With DFT (PBEsol), we obtain for gamma-TiH (P42/mmc) (-1.2% biaxial strain in the (001) plane) a lowest optical phonon at the zone centre (negative if imaginary) of 195.1 cm⁻¹.